Calculated properties

Crystal; Method; Remark; ΦBn [eV]; ΦBp [eV]
film of Pnma Cr3C (010) on P6_3/mmc AgCoO2 (0001); r2SCAN+rVV10 with HSE06 band edges; this method failed a lab check: a barrier's change between two metals on one substrate; 1.50; 1.30